DFT results

r2SCAN meta-GGA run on (100) Ti3P-type La3Ge surface, outermost layer La, subsurface Ge finished: azimuthally averaged tensile surface stress = 0.7 N/m
r2SCAN meta-GGA run on Co2O(PO4) (I4_1/amd, #141), (101) face, outermost layer half a layer of Co, subsurface O finished: azimuthally averaged tensile surface stress = -1.9 N/m